DFT results

| Formula | Symmetry | Method | Result |
|---|---|---|---|
| MnNi$_{4}$Pt | Cmmm, #65 | r2SCAN | avg. Bader charge (Mn) 0.88 e; avg. Bader charge (Ni) 0.01 e; avg. Bader charge (Pt) -0.94 e |
| Na$_{2}$Nb$_{3}$F$_{9}$ | C2/m, #12 | HSE06 | computed smallest valence-to-conduction band separation at the same k-point 2.23 eV; computed fundamental gap including spin–orbit effects 2.21 eV |
| AgAu5Zn2 | Immm | r2SCAN | volume 16.9 Å^3/atom |
| K$_{2}$Li$_{3}$FeO$_{4}$ | P2$_{1}$/c, #14 | r²SCAN+U | avg. Bader charge (K) 0.80 e; avg. Bader charge (Li) 0.88 e; avg. Bader charge (Fe) 1.67 e; avg. Bader charge (O) -1.48 e |